First-principles data

[rev-vdW-DF2 with HSE06 band edges] rhombohedral barium metatitanate, silicon on the oxygen site (Si_O), μi = μi(pure element) for every species (remark: an unsure finite-size correction; not checked against measurements): defect formation energy E^f for a mid-gap Fermi level = 3.41 eV, most stable charge state with the Fermi level at midgap = 6 e